{"formula": "zincblende InP", "case": "substitutional potassium on the indium site (KIn), atoms exchanged with reservoirs of the pure elements", "xc": "hybrid DFT (HSE06)", "remark": "not converged with the cell's size; not checked against measurements", "ΔHf (EF = E_VBM + Eg/2) [eV]": 3.33, "defect charge state q (EF at midgap) [e]": -1, "formation energy at the VBM for charge state 0 [eV]": 3.33, "formation energy at the VBM for charge state -1 [eV]": 4.03, "formation energy at the VBM for charge state -2 [eV]": 4.96}